Formula; Symmetry; Theory; Volume [Å³/atom]
Pr2Fe12P7; P3; r2SCAN; 13.4
VB3; R-3m; r2SCAN; 7.8
Y2RhIr3Ge4; P-4m2; r2SCAN; 17.7
ordered Mg0.2Zn0.8Cu3; P4/mmm; r2SCAN; 12.1